DFT results

We ran r2SCAN + SOC on NiPt3 (Pmmn) and found that its magnetocrystalline anisotropy constant is 4.29 MJ/m³, its magnetocrystalline anisotropy energy is 1.5 meV per magnetic atom, its anisotropy field Ba is 29 T, its κ (magnetic hardness) is 6.23, its theoretical limit of the magnetic energy product (BH)_max is 28 kJ/m³ and its total spin magnetisation (μ₀M_spin) is 0.37 T.

We ran r2SCAN+rVV10 on orthorhombic Ca2S4Sn (Cmmm, No. 65) and found that its average electron effective mass is 0.33 mₑ.